The initial uptake of HfCl4 with no inhibitor on (100)-oriented Si substrate (2×1, every dimer atom bonded to one H) relative to an amorphous SiO2 substrate (4.1 OH/nm²) (precursor at 10 Pa) was studied in transition-state theory on rev-vdW-DF2//r2SCAN+rVV10 (no better than guessing on published processes) (remark: this method missed its lab check on sticking probabilities; first steps on ideal surfaces, not a film's selectivity; one patch of a glass that a learned potential made; the limits are for a further step that takes 1 s or no time; the slab has a lower form; this approach missed its lab check on selectivity), where its lower bound on log10 of the ratio of the uptake rate on H-terminated Si to that on SiO2 at 150 °C equals -19.7, its lower bound on log10 of the ratio of the uptake rate on H-terminated Si to that on SiO2 at 250 °C equals -16.4, its lower bound on log10 of the ratio of the uptake rate on H-terminated Si to that on SiO2 at 350 °C equals -13.8, its upper limit on the base-10 logarithm of the ratio of precursor uptake rates on hydrogen-passivated silicon versus SiO2 at 150 °C equals -13.4, its upper limit on the base-10 logarithm of the ratio of precursor uptake rates on hydrogen-passivated silicon versus SiO2 at 250 °C equals -11.3 and its upper limit on the base-10 logarithm of the ratio of precursor uptake rates on hydrogen-passivated silicon versus SiO2 at 350 °C equals -9.5.